First-principles data

DFT (r2SCAN) gives SnSc2S (R-3m) a density of 4.787 g/cm³, a mean distance to the nearest neighbour of 2.679 Å, a lattice constant a of 3.627 Å, a lattice constant c of 21.98 Å and a mean distance from the Sn site to its 6 nearest neighbours of 3.026 Å.
DFT (r2SCAN) gives Zn4CuPt (C2/m) a density of 10.62 g/cm³, a mean distance to the nearest neighbour of 2.656 Å, a lattice constant a of 4.610 Å, a lattice constant b of 8.045 Å, a lattice constant c of 4.614 Å and a β of the conventional cell of 108.0 °.
DFT (r2SCAN) predicts that GaPtV (F-43m) has a density of 10.50 g/cm³, a mean distance to the nearest neighbour of 2.531 Å, a lattice constant a of 5.846 Å and a mean distance from the V site to its 4 nearest neighbours of 2.531 Å.
DFT (r2SCAN) gives Sc4N3 (I4/mmm) a density of 4.010 g/cm³, a mean distance to the nearest neighbour of 2.213 Å, a lattice constant a of 4.510 Å, a lattice constant c of 9.035 Å and a mean distance from the Sc site to its first shell of neighbours of 2.246 Å.
DFT (PBEsol) gives SnAl3Ba2 (Pmm2) a density of 4.253 g/cm³, a mean distance to the nearest neighbour of 2.955 Å, a lattice constant a of 4.592 Å, a lattice constant b of 5.074 Å, a lattice constant c of 7.948 Å and a mean distance from the Al site to its 3 nearest neighbours of 2.632 Å.
HSE06+D3 predicts that Sc2H2IBr3 (P3m1) has a density of 4.567 g/cm³, a mean distance to the nearest neighbour of 2.454 Å, a lattice constant a of 3.640 Å, a lattice constant c of 14.53 Å and a mean distance from the I site to its 6 nearest neighbours of 2.920 Å.
DFT (PBEsol) predicts that Sn4S7O (P1) has a density of 3.770 g/cm³, a mean distance to the nearest neighbour of 2.291 Å, a lattice constant a of 6.013 Å, a lattice constant b of 6.031 Å and a lattice constant c of 8.698 Å.
DFT (r2SCAN) predicts that Mo2NbTa3 (P4/mmm) has a density of 13.39 g/cm³, a mean distance to the nearest neighbour of 2.788 Å, a lattice constant a of 3.229 Å, a lattice constant c of 9.839 Å and a mean distance from the Nb site to its 8 nearest neighbours of 2.869 Å.
DFT (r2SCAN) predicts that AlIn3P4 (P-4m2) has a density of 4.227 g/cm³, a mean distance to the nearest neighbour of 2.491 Å, a lattice constant a of 4.096 Å, a lattice constant c of 11.60 Å and a mean distance from the P site to its 4 nearest neighbours of 2.511 Å.
DFT (r2SCAN) predicts that SiGe (Iba2) has a density of 4.268 g/cm³, a mean distance to the nearest neighbour of 2.368 Å, a lattice constant a of 6.789 Å, a lattice constant b of 6.796 Å, a lattice constant c of 6.793 Å and a mean distance from the Ge site to its 4 nearest neighbours of 2.441 Å.
DFT (r2SCAN) gives Ge3As4 (Fd-3m) a density of 5.523 g/cm³, a mean distance to the nearest neighbour of 2.520 Å, a lattice constant a of 10.76 Å and a mean distance from Ge to its 4 nearest neighbours of 2.563 Å.
DFT (r2SCAN) gives Na2LiO3 (Cm) a density of 2.236 g/cm³, a mean distance to the nearest neighbour of 1.823 Å, a lattice constant a of 5.971 Å, a lattice constant b of 10.95 Å, a lattice constant c of 4.943 Å and a β of the conventional cell of 111.9 °.
DFT (r2SCAN) predicts that Au4K2Rb2SeS3 (Imm2) has a density of 5.655 g/cm³, a mean distance to the nearest neighbour of 2.665 Å, a lattice constant a of 6.549 Å, a lattice constant b of 13.39 Å, a lattice constant c of 8.117 Å and a mean distance from Se to its 2 nearest neighbours of 2.437 Å.
r²SCAN+D3(BJ) gives V2HfS3Se3 (P3m1) a density of 5.505 g/cm³, a mean distance to the nearest neighbour of 2.466 Å, a lattice constant a of 3.477 Å, a lattice constant c of 17.68 Å and a mean distance from the V site to its 6 nearest neighbours of 2.458 Å.
DFT (r2SCAN) predicts that Al5Ru (Pmmm) has a density of 4.388 g/cm³, a mean distance to the nearest neighbour of 2.612 Å, a lattice constant a of 2.996 Å, a lattice constant b of 3.697 Å, a lattice constant c of 8.065 Å and a mean distance from the Ru site to its 12 nearest neighbours of 2.731 Å.
DFT (r2SCAN) predicts that CaAu2GaGe (I4mm) has a density of 9.397 g/cm³, a mean distance to the nearest neighbour of 2.696 Å, a lattice constant a of 4.470 Å, a lattice constant c of 10.20 Å and a mean distance from the Au site to its 4 nearest neighbours of 2.595 Å.